AlN, Li substitutional on Al next to a H interstitial, charge +1, spin 1, about Cs symmetry, nucleus: N with 4 Al at 1.87 to 1.90 Å, 2.91 Å from the atom with the most spin, mean of 2 alike by HSE06 hybrid DFT (remark: the ground state is unsure) -> smallest-magnitude principal value of the ¹⁴N hyperfine tensor 0.00 MHz, intermediate-magnitude principal value of the ¹⁴N hyperfine tensor 0.01 MHz, largest-magnitude principal component of the nitrogen-14 hyperfine interaction 4.42 MHz, part of the ¹⁴N hyperfine constant a_iso due to core-electron spin polarization -1.38 MHz
beta-Si3N4 in P63/m, Al substitutional on Si next to a Mg substitutional on Si, charge 0, spin 1/2, about C1 symmetry, nucleus: N with 3 Si at 1.72 to 1.74 Å, 2.75 Å from the atom with the most spin, mean of 2 alike by HSE06 hybrid DFT -> smallest-magnitude principal value of the ¹⁴N hyperfine tensor 0.66 MHz, intermediate-magnitude principal value of the ¹⁴N hyperfine tensor 0.77 MHz, largest-magnitude principal component of the nitrogen-14 hyperfine interaction 5.62 MHz, part of the ¹⁴N hyperfine constant a_iso due to core-electron spin polarization -1.51 MHz
GaN, Cd substitutional on Ga next to a S substitutional on N, charge +1, spin 1/2, about C1 symmetry, nucleus: N with 3 Ga at 1.90 to 1.92 Å and 1 Cd at 2.10 Å, 3.63 Å from the atom with the most spin by HSE06 hybrid DFT -> smallest-magnitude principal value of the ¹⁴N hyperfine tensor -1.79 MHz, intermediate-magnitude principal value of the ¹⁴N hyperfine tensor -1.80 MHz, largest-magnitude principal component of the nitrogen-14 hyperfine interaction 10.3 MHz, part of the ¹⁴N hyperfine constant a_iso due to core-electron spin polarization -4.06 MHz
BN in F-43m, Si on B's site next to interstitial H, charge +1, spin 1/2, about C3v symmetry, nucleus: N with 3 B at 1.56 to 1.59 Å and 1 Si at 1.70 Å, 1.97 Å from the atom with the most spin, mean of 3 alike by HSE06 hybrid DFT (remark: this charge is never the stable one) -> smallest-magnitude principal value of the ¹⁴N hyperfine tensor 11.2 MHz, intermediate-magnitude principal value of the ¹⁴N hyperfine tensor 11.4 MHz, largest-magnitude principal component of the nitrogen-14 hyperfine interaction 21.6 MHz, part of the ¹⁴N hyperfine constant a_iso due to core-electron spin polarization -2.83 MHz